Cu3Au-type VPt3, -1% biaxial strain in the (111) plane by r²SCAN (remark: doubtful) → mean Fermi velocity ⟨v_F⟩ 3.125 10⁵ m/s